formula & symmetry & case & method & elastic Debye temperature [K] \\
\hline
ZnGa2SnN4 & I-42m & - & PBEsol & 519.4 \\
TiPdGeSi & Pmn2_1 & - & PBEsol & 375.0 \\
TaTiB4 & Pmma & 2 + 2 superlattice & PBEsol & 867.0 \\
MgHgS2 & P-4m2 & - & PBEsol & 212.5 \\
Be2HgZnSe4 & P3m1 & - & PBEsol & 262.8 \\
TaHfWMo & F-43m & - & PBEsol & 265.1 \\
La2TaNb3Ru6 & I4mm & - & PET-OMat-S (machine-learned potential) & 286.5 \\
Ta2O5 & C2/m & - & r2SCAN & 268.5 \\
Mg4ZnSe2Te3 & R3m & - & PBEsol & 199.1 \\
NbPt & P4/mmm & - & HSE06 & 395.8 \\
Na2Mg2AsSb & P4mm & - & PBEsol & 270.9 \\
Nb2Re3 & C2/m & - & PBEsol & 381.4 \\
Nb3Mo2WB6 & C2 & - & PBEsol & 700.7 \\
NaCa2PO & P4/mmm & - & PBEsol & 538.3 \\
TiCr5Se6 & P-31m & - & MACE-MPA-0 (machine-learned potential) & 244.6 \\
Sc3CuGa2AlGe2 & Amm2 & - & PBEsol & 406.4 \\
SrHfPd2 & P4/mmm & - & PBEsol & 228.7 \\
HgZn2S3 & P6_3mc & - & PBEsol & 258.9 \\
Ca2SnSe3 & P-3m1 & - & PBEsol & 291.3 \\
Ta2Zr3 & Fmmm & - & PBEsol & 176.2 \\
TiNbMoGe & P4mm & - & HSE06 & 439.5 \\
La4C4SO3 & Cm & - & MACE-MPA-0+D3(BJ) (machine-learned potential) & 244.7 \\
BaSr2CaS4 & P2/m & - & PET-OMat-S (machine-learned potential) & 318.3 \\
AlLaPtAu & R3m & - & PBEsol & 193.6 \\
RuRh2Ag & P3m1 & - & PBEsol & 364.4 \\
CSi9 & Imm2 & - & PET-OMAD-S (machine-learned potential) & 621.4 \\
B5N4As & I-4m2 & - & PBEsol & 1255 \\
AlGa2NAs2 & Imm2 & - & PBEsol & 390.8 \\
SrBe2PAs & I4mm & - & PBEsol & 385.6 \\
AgAlSiS4 & I-4 & - & N12 & 301.8 \\
SrSiP2 & I-42d & - & HISS & 354.5 \\
WMo2Ru5 & Fmm2 & - & PBEsol & 476.5 \\